First-principles data

Compound  Case  Method  Remark  Lowest resonant phonon-scattering frequency (sharp or broad, from the scattering phase shifts) [THz]
diamond cubic Si  $\mathrm{Zn_{Si}}$, neutral defect with 2 unpaired electrons  HSE06 (partly with r2SCAN force constants) + T-matrix  not checked against measurements; leaves out scattering by the defect's spin or reorientation; rough, as its electronic state depends on the k-points  2.7